| formula | symmetry | system | theory | result |
|---|---|---|---|---|
| MgCdZnSe3 | P3m1 | - | PET-OMAD-S (machine-learned potential) | heat of formation -0.80 eV atom⁻¹ |
| tetragonal La$_5$Zn$_2$Sn | I4/mcm | In$_{\mathrm{Zn}}$, 1 in 8 | r2SCAN+D3(BJ) | substitution energy E$_{sub}$ -0.75 eV |